Calculated properties

Task: estimate the r2SCAN meta-GGA result for Sr$_4$Te$_3$ [#166] (ε_[1-100] = -2.4%, uniaxial).
Answer: lattice constant a 4.598 Å, lattice constant c 46.29 Å, density 4.244 g/cm³, mean distance to the nearest neighbour 3.312 Å, shortest distance from Sr to its first shell of neighbours 3.304 Å and longest distance from Sr to its first shell of neighbours 3.343 Å

Task: estimate the HSE06 hybrid DFT result for ordered Cd$_{0.25}$Hg$_{0.25}$Zn$_{0.5}$S [#6].
Answer: volume 22.6 Å³ per atom